Compound; Symmetry; Case; Theory; Remark; Result
Al4 As4 In1 P1; R3m; -; mBEEF; -; mean electron mass 0.36 m_e
Cl4 Cu2 Zn1; P-42m; on the lattice of Cu2ZnBr4; GFN1-xTB (tight binding); -; lowest optical phonon at the zone centre (negative if imaginary) 77.91 cm⁻¹
Br1 Cl3 Fr6 H2; Cm; +1.5% biaxial strain in the (100) plane; HSE06; -; volume 44.5 Å³/atom
TaRuBi; F-43m; -; PBEsol; without LO-TO splitting; top optical phonon 213 cm-1